{"compound": "intermetallic Ni6PdAl", "space_group": "P4/mmm", "method": "DFT (r2SCAN)", "average interband ε₂ between 800 and 2500 nm": 44}
{"compound": "intermetallic CoIr3", "space_group": "R-3m", "method": "DFT (r2SCAN)", "(ρλ)_max (worst transport axis) [×10⁻¹⁶ Ω m²]": 7.65, "degree of transport spin polarisation [%]": 2}
{"compound": "samarium zirconium fluoride SmZrF7", "space_group": "P21", "method": "r2SCAN shifted to the HSE06 gap", "refractive index n at 8° from [100] (λ = 589 nm)": 1.48, "refractive index nb at 589 nm": 1.48, "refractive index approximately perpendicular to (001) at a wavelength of 589 nm": 1.49}
{"compound": "cesium lead cadmium chloride Cs3Pb2CdCl9", "space_group": "P-3m1", "method": "hybrid DFT (HSE06)", "theoretical E_gap [eV]": 3.60}
{"compound": "K(H2)(SH)", "space_group": "Pmc21", "method": "r2SCAN+rVV10", "average atomic basin volume of potassium from Bader analysis [Å^3]": 22.2, "average atomic basin volume of hydrogen from Bader analysis [Å^3]": 8.1, "average atomic basin volume of sulfur from Bader analysis [Å^3]": 37.1}
{"compound": "Cr2AsN", "space_group": "Pmmn", "method": "DFT (r2SCAN)", "average atomic basin volume of chromium from Bader analysis [Å^3]": 9.2, "average atomic basin volume of arsenic from Bader analysis [Å^3]": 19.8, "average atomic basin volume of nitrogen from Bader analysis [Å^3]": 11.2}
{"compound": "intermetallic TiMnRh2", "space_group": "P4/mmm", "method": "DFT (r2SCAN)", "largest sphere-integrated spin magnetic moment [μ_B]": 4.07}
{"compound": "intermetallic Mg2Pd9Zn", "space_group": "P4/mmm", "method": "DFT (r2SCAN)", "perceptual lightness L*": 81, "a* value": 1, "CIELAB yellow-blue coordinate b*": -2, "chroma in the CIE L*a*b* colour space": 3}
{"compound": "Y (yttrium)", "space_group": "Fmm2", "method": "DFT (r2SCAN)", "(ρλ)_max (worst transport axis) [×10⁻¹⁶ Ω m²]": 334}
{"compound": "intermetallic LaNi3Zn2", "space_group": "P6/mmm", "method": "DFT (r2SCAN)", "remark": "metallic, and in good metals electrons carry most of the heat", "K/G": 2.13, "P-wave velocity VP [km s⁻¹]": 4.94, "shear wave velocity [km s⁻¹]": 2.66, "mean sound speed [km s⁻¹]": 2.97, "θD [K]": 356, "minimum lattice thermal conductivity [W/m-K]": 0.93}
{"compound": "BaTiTeO6", "space_group": "P-31c", "method": "DFT (r2SCAN)", "electron mass m* in the basal (ab) plane [m0]": 0.80}
{"compound": "lanthanum iridium germanide LaIrGe2", "space_group": "Immm", "method": "DFT (r2SCAN)", "ħω_p [eV]": 2.85, "rms band velocity at the Fermi level [×10⁵ m/s]": 3.80, "ρλ [×10⁻¹⁶ Ω m²]": 25.7, "plasma frequency along the direction where it is lowest [eV]": 1.97, "maximum plasma energy ħω_p [eV]": 4.02, "product of bulk resistivity and mean free path (ρ0λ) along the optimal axis [×10⁻¹⁶ Ω m²]": 13.7}
{"compound": "Na4AlSbO6", "space_group": "C2", "method": "DFT (r2SCAN)", "E_f [eV/atom]": -2.14}
{"compound": "intermetallic Mg2Pd3Pt4", "space_group": "C2/m", "method": "DFT (r2SCAN)", "orbital-resolved DOS at EF for Pd 4d (eV⁻¹ per Pd atom)": 0.75, "orbital-resolved DOS at EF for Pt 5d (eV⁻¹ per Pt atom)": 0.77}
{"compound": "strontium silver manganese sulfide SrAg2MnS4", "space_group": "I-42m", "method": "DFT (r2SCAN)", "electric field gradient Vzz at Ag [×10²¹ V/m²]": 9.69, "Ag quadrupolar asymmetry parameter ηQ": 0.00, "electric field gradient Vzz at Sr [×10²¹ V/m²]": -1.69, "Sr quadrupolar asymmetry parameter ηQ": 0.00, "absolute value of eQV_zz/h at the strontium nucleus [MHz]": 12.4, "maximum strontium nuclear quadrupole resonance (NQR) frequency [MHz]": 2.07}
{"compound": "intermetallic PtAu2Bi6", "space_group": "P-31m", "method": "r2SCAN+rVV10", "E_f [eV/atom]": -0.03}